[RPA@PBEsol] FePdNi (I4mm) (remark: doubtful: it includes the strain energy of another functional's geometry): heat of formation = -0.10 eV/atom
[DFT-HSE06] MgHgS2 (P3m1): calculated band gap E_g = 1.51 eV
[PET-OMAD-S (machine-learned potential)] TaZr₂CN₂ (#107): wavenumber of the lowest-lying optical phonon at the Brillouin zone centre (negative if imaginary) = 130.3 cm-1
[PET-OMat-S (machine-learned potential)] Co₃PdSi₄ (#146): bulk modulus B = 199 GPa
[HSEsol+SOC] TaV3CN (Imm2), on the lattice of TaMo3CN: calculated band gap E_g = 0.00 eV
[DFT-HSE06] Mn₂InGe (#123) (remark: doubtful: it relaxed to a cell whose proportions differ from the given one's by over 8%): bulk modulus B = 64 GPa
[SevenNet-0 (machine-learned potential)] Na₂AuCuSe₂ (#12): heat of formation = -0.59 eV/atom
[DFT-PBEsol] Zn₂YSi₂ (#123): DOS near E_F (about ±0.4 eV) = 0.332 states/eV per atom, highest phonon frequency at q = 0 for the cell used in the calculation = 469.1 cm-1